Al (Fm-3m, #225), brittle cleavage along a (111) sheet of Cd solutes occupying Al lattice sites, 1 Cd per 4 primitive in-plane unit cells (planar density 3.63 × 10¹⁴ cm⁻²), electrically neutral cell, fracture plane between layers initially 2.30 Å apart by r²SCAN (remark: this method missed its lab check) → change in relaxed work of separation per Cd atom (bulk-to-surface segregation energy, negative if embrittling) -0.68 eV, relaxed (W_sep − W_sep,pure)/W_sep,pure -20.9 %